Computed values

Calculations on Br$_\text{O}$ in cubic In$_2$O$_3$ (overall spin moment 1 μB when the defect charge is +2, 0 μB when it is +1) with r2SCAN (remark: one charge would lose its carrier to a band; from an extrapolated curve; such values missed their lab check) yield a Franck–Condon relaxation energy in charge state +2 after a vertical transition from charge state +1 of 0.75 eV and a HR factor, q = +2, starting at the q = +1 geometry of 37.
With PBE0-D3(BJ)/SMD//B3LYP-D4, we obtain for the aqueous reaction of HF$_2$⁻ and NH$_4$⁺ with Si(NH$_2$)(OH)$_2$-N(SiH$_3$)$_2$ (a model cluster for Si3N4) that breaks the Si–N bond (associative mechanism, 3 additional explicit waters, preformed etchant complex at 1 mol/L) (remark: this method missed its lab check; probably overstates the barrier, as another protonated group would leave first; ωB97M-V's Si-N barriers are far below those from measured etch rates) an activation free energy at 25 °C (largest rise from the reactants or any earlier minimum) of 41.1 kJ mol⁻¹ and a log10 of the per-bond transition state theory rate in s⁻¹ at 25 °C with 1 M preformed etchant complex of 5.6.
Calculations on a surface Ti atom (bonded to 5 N, and to C of the adsorbate; level with the adsorbate-free surface's top heavy atom) beside the adsorbed product of the step CoCp(CO)2 → Co(C5H5)(CO)* + CO* on pristine TiN(100) (adsorption density 0.86 nm⁻²) with RPBE ΔSCF on r2SCAN+rVV10 geometries (remark: its lab check passed, but had no case like this; its calibration, in a metal, may not carry over; the product may have lower forms) yield an E$_B$(Ti 2p3/2) (E$_F$ = 0, calibrated to one experimental line) of 454.69 eV.
With r2SCAN ΔSCF on r2SCAN+rVV10 geometries, we obtain for a surface Si atom (bonded to Cl and 2 Si, and to B of the adsorbate; 1.8 Å below the adsorbate-free surface's top heavy atom) beside reacted BH3 (inserted into a surface Si-Si bond) on silicon (100) surface in the 2×1 reconstruction with one chlorine atom bonded to each dimer atom (adsorption density 0.85 nm⁻²) (remark: its lab check passed, but had no case like this; other products may be lower) a Si 2p3/2 core-level binding energy (CLBE, from the surface's pre-adsorption vacuum level, aligned to one measured peak) of 106.75 eV, a binding energy offset of the silicon 2p3/2 photoemission peak from the substrate's own peak of 1.83 eV, an initial-state Si 2p3/2 chemical shift referenced to the substrate signal of 1.41 eV and a screening component of the substrate-referenced silicon 2p3/2 binding-energy shift of 0.42 eV.
With LAK on r2SCAN geometries, we obtain for a Zn atom (bonded to 4 O at 1.91 to 2.08 Å) in amorphous In-Ga-Zn-O (In:Ga:Zn = 1:3:6) (non-defective cell, melt-quench realization 6) (remark: such values missed their lab check; a learned potential made the glass) a C_Q (e²qQ/h) of ⁶⁷Zn of -23.1 MHz.
Calculations on an ordered alloy with S on 1 of 16 Mo sites in Mo (Im-3m) (Mo$_{15}$S (P4mm), uncharged cell, stretched in the [100] direction with all other strains free to relax) with r2SCAN (remark: the cell distorts with no load, and only one orientation of that was followed) yield a transverse strain perpendicular to the loading direction and to [010] at 1% tensile strain of -0.2 %, a transverse strain perpendicular to the loading direction and to [010] at 2.5% tensile strain of -0.6 %, a transverse strain perpendicular to the loading direction and to [010] at 5% tensile strain of -1.2 %, a transverse strain perpendicular to the loading direction and to [010] at 7.5% tensile strain of -1.7 %, a transverse strain perpendicular to the loading direction and to [010] at 10% tensile strain of -2.3 % and a transverse strain perpendicular to the loading direction and to [010] at 12.5% tensile strain of -2.9 %.
With harmonic transition-state theory on r2SCAN+rVV10//rev-vdW-DF2, we obtain for the elementary step AlCl3* → AlCl2* + Cl* on NiAl(110) (Al/Ni termination) precovered with 3.7 cyclopentadienyl (Cp) per nm² (1.64 nm² cell) (remark: the same calculation in rev-vdW-DF2 missed its lab check on clean surfaces' barriers; the saddle has no imaginary mode on a rigid slab; any barrier to entering the layer is left out; may be too fast, as any rise to the separated fragments isn't counted) a base-10 logarithm of the reaction probability per incident gas molecule at 300 °C, if not blocked by the layer of -3.1.
Calculations on a surface As atom (bonded to 3 Ga, and to W of the adsorbate; 0.2 Å below the adsorbate-free surface's top heavy atom) beside intact adsorbed WF6 on bare GaAs(110) (coverage 0.74 per nm²) with HSE06 ΔSCF on r2SCAN+rVV10 geometries (remark: its lab check passed, but had no case like this) yield a binding energy offset of the arsenic 3d5/2 photoemission peak from the substrate's own peak of 0.27 eV.
With PW6B95-D3(BJ)//ωB97X-D3(BJ), we obtain for the encounter complex for gas-phase conversion of TaH$_3$Cl$_2$ and AlH$_3$ into TaH$_4$Cl and AlH$_2$Cl by ligand exchange (singlet state) (remark: not checked against measurements) a ΔH(298 K) relative to separated reactants of -158.5 kJ mol⁻¹.
With HSE06, we obtain for the (Y$_\text{Ti}$–N$_\text{O}$) defect complex in anatase TiO$_2$ (charge -1, spin 1/2, about C2v symmetry, nucleus: N with 2 Ti at 1.97 Å and 1 Y at 2.34 Å, part of the defect and with the most spin) (remark: this charge is never the stable one) an isotropic part of the nitrogen-14 hyperfine tensor of 19.3 MHz, a nitrogen-14 anisotropic hyperfine parameter (A∥ − a)/2 of 36.4 MHz, a ¹⁴N NQCC of 5.73 MHz, a η of 0.09, a local spin population from Voronoi analysis of 0.863 electrons and a l = 0 projected spin population in the atom's PAW sphere of 0.018 electrons.
Calculations on the reaction Ru(tmm)(CO)3* → Ru(CO)3* + tmm* on Ru(10-15) precovered with 8.9 CO per nm² (1.69 nm² cell, tmm: trimethylenemethane) with r2SCAN+rVV10//rev-vdW-DF2 (remark: the same calculation in rev-vdW-DF2 missed its lab check on clean surfaces' barriers; the saddle has no imaginary mode on a rigid slab; the clean surface's value is doubtful) yield a transition-state destabilisation relative to the clean surface, both energies referenced to the gas (positive = less stable) of 2.36 eV.
With PBEsol, we obtain for the band of the C-H stretch of CH bonded to two C and Ir (mixed with the antisymmetric C-H stretch of CH2 bonded to two C; 5 modes per cell) at the reacting site after the step O-H* + Ir(EtCp)(cod) → O-Ir(cod)* + EtCpH (cod = 1,5-cyclooctadiene) on α-cristobalite SiO2(101) with 4.9 single silanols per nm² (1.6 nm² cell) (remark: not checked against measurements; another conformer than in r2SCAN+rVV10; the product may have lower forms) an IR intensity per cell with the field normal to the surface of 8.9 km/mol.
Calculations on a free-standing 5.38 nm thick (001) film of Al$_3$Zr (I4/mmm) (D0_23, 37 layers, both faces aluminum-terminated, cutting plane 2.14 Å above the next aluminum/zirconium layer) with r2SCAN (remark: this method missed its lab check on elements' work functions) yield a work function of 4.20 eV.
Calculations on an O atom (bonded to 3 Al at 1.83 to 1.86 Å; 2.4 Å from the defect's centre; 4.7 Å into the amorphous Al2O3 from the interface) at an O vacancy (charge 0; 3.7 Å into the amorphous Al2O3 from the interface) in a stack of amorphous SiO$_2$ capped with amorphous Al$_2$O$_3$ with HSE06 (remark: one small model of the interface) yield a ground-state IAO charge of O of -0.88 e.
Calculations on the first transition state for cleavage of the Si–Ge bond in the SiGe cluster model SiH$_2$(GeH$_3$)-GeH$_3$ by HF$_2$⁻ in aqueous solution (6 further explicit waters, etchant at 1 mol/L, associative path; at this point: Si-F forms) with ωB97M-V/SMD//B3LYP-D4 yield a WBI(Si–Ge_leaving) of 0.98, a partial charge on the central Si from IAO population analysis of 0.46 e, an IAO charge on the leaving Ge of 0.20 e and a Wiberg bond order of the Si–F bond being formed of 0.17.
Calculations on the ligand transfer F* + B(CH3)3 → CH3* + BF(CH3)2, which hands CH3 to a top Ga atom (originally bonded to 3 F and 2 O) on fluorine-passivated β-Ga$_2$O$_3$(010) with 11.6 fluorine atoms per nm² (1.37 nm² supercell) with rev-vdW-DF2//r2SCAN+rVV10 (remark: not checked against measurements; the surface is metastable, as it has a lower form) yield a pre-reaction adsorption energy, negative for a bound state of -0.40 eV, a reaction energy at infinite separation of both reactants and products of -0.65 eV, a reaction energy from the separated reactants to the adsorbed products, before desorption of -1.49 eV and an E$_{des}$ of the gaseous product of 0.83 eV.
Calculations on the (Fe$_\text{Ga}$–Ca$_\text{Ga}$) defect complex in α-GaN (charge 0, spin 2, about Cs symmetry, nucleus: Ca with 4 N at 2.21 to 2.28 Å, part of the defect, 3.15 Å from the atom with the most spin) with HSE06 yield a C$_Q$(⁴³Ca) of -1.92 MHz, a η of 0.16, a local spin population from Voronoi analysis of -0.005 electrons, a l = 0 projected spin population in the atom's PAW sphere of 0.001 electrons, a N$_p$↑ − N$_p$↓ in the atom's PAW sphere of -0.003 electrons and a d contribution to the site's PAW-sphere spin magnetisation of -0.003 electrons.
With PBE0-D3(BJ)//ωB97X-D3(BJ), we obtain for the gas-phase abstraction Rh(EtCp)(CO)2 + H → Rh(cyclo[C(CH2CH2)CHCHCHCH])(CO)2 + H2 (remark: the same calculation in ωB97M-V missed its lab check on transition metals' reaction enthalpies) a heat of reaction ΔH at 298 K of -6.2 kJ mol⁻¹.
With r2SCAN, we obtain for an In atom (bonded to 6 O; 3.91 Å from the defect) at an O vacancy holding one H (charge -1; as H on metal; the missing O was bonded to 1 In, 1 Ga and 1 Zn; nearest metals Ga at 1.5 Å, In at 1.8 Å, Zn at 2.1 Å, In at 3.6 Å and In at 3.6 Å) in amorphous In-Ga-Zn-O (In:Ga:Zn = 2:1:1) (remark: such values missed their lab check, which had only other elements; a learned potential made the glass; it may ionize in a larger cell; metals trap two of the electrons, and in HSE06 such forms are almost never as stable as charge +1) a C_Q (e²qQ/h) of ¹¹⁵In of -106 MHz and a quadrupole asymmetry parameter η of 0.61.
With HSE06, we obtain for the (Li$_\text{i}$–N$_\text{O}$) defect complex in monoclinic HfO$_2$ (P2$_1$/c) (charge -1, spin 1/2, on the O site with 4 Hf at a mean 2.20 Å, about C1 symmetry, nucleus: Hf with 7 O at 2.04 to 2.26 Å, 5.76 Å from the atom with the most spin) (remark: this charge is never the stable one) a local spin population from Voronoi analysis of 0.014 electrons, a l = 0 projected spin population in the atom's PAW sphere of 0.001 electrons and a d contribution to the site's PAW-sphere spin magnetisation of 0.013 electrons.
With PBEsol on HSE06 geometries, we obtain for the (F$_\text{i}$–Al$_\text{Si}$) defect complex in 4H-SiC (4H polytype, charge -1, spin 1/2, on the hexagonal site of Si, about C1 symmetry, nucleus: C with 3 Si at 1.83 to 1.90 Å, with the most spin) (remark: this charge is never the stable one) an isotropic ¹³C hyperfine coupling constant of 42.6 MHz, a ¹³C anisotropic hyperfine parameter b (A∥ = a + 2b) of 47.8 MHz and a local spin population from Voronoi analysis of 0.512 electrons.
With RPBE on rescaled r2SCAN geometries, we obtain for an additional F atom in a-W$_{36}$Si$_{14}$N$_{50}$ (in one cell, at the highest saddle of the easiest endless path, with nearby atoms Si 1.76, W 2.05, N 2.25 Å away, without zero-point energy) (remark: not checked against measurements; the glass itself settled at a site, which makes this unsure; a most stable site has a host atom moved to another place, and a lower one may have been missed; for H in metallic glasses such barriers are mostly above the measured ones; a learned potential made the glass) an activation energy for diffusion of 4.01 eV.
Calculations on the reaction Ir(CH2CHCH2)2* → Ir(CH2CHCH2)(CH2CHCH)* + H* on Ir(100) with harmonic transition-state theory on optB88-vdW//rev-vdW-DF2 (remark: the same calculation in rev-vdW-DF2 missed its lab check on barriers) yield a log10 of the forward rate constant in s⁻¹ at 200 °C of 9.1, a log10 of the forward rate constant in s⁻¹ at 300 °C of 9.7, a log10 of the forward rate constant in s⁻¹ at 400 °C of 10.2 and a 300 °C reverse rate constant per site at unit coverages, log10(k/s⁻¹) of 5.9.
With r2SCAN+rVV10, we obtain for the antipolar Pbca phase of Hf$_{0.5}$Zr$_{0.5}$O$_2$ with Sr substituted on 6.25% of the cation sites and 3.12% of the O sites vacant for charge compensation (in-plane lattice fixed to the polar phase's (001) plane at 0% biaxial strain, most stable orientation of this phase, one Hf$_{15}$Zr$_{15}$Sr$_2$O$_{62}$ special quasirandom structure) an ECN of Sr of 6.1, an average bond length l$_{av}$ of Sr of 2.467 angstrom, an ECN of Hf of 6.6, an average bond length l$_{av}$ of Hf of 2.127 angstrom, an ECN of Zr of 6.5 and an average bond length l$_{av}$ of Zr of 2.145 angstrom.